DFT results

α-cristobalite SiO2(101) surface with 4.9 single silanol groups per nm², band of the Si-O stretch of OH bonded to Si (mixed with the bend of OH bonded to Si; motion of the slab's own bonds; 6 modes per cell) at the reacting site after the step Hf-O-H* + TiCl4 → Hf-O-TiCl3* + HCl (earlier: HfCl4 binds at O-H and loses Cl as HCl, then H2O replaces the grafted group's Cl with OH, releasing HCl (three times)), 1.6 nm² per periodic cell; PBEsol (remark: not checked against measurements; the product may have lower forms; rough, from few k-points); in-plane IR intensity per cell (x + y) 580 km/mol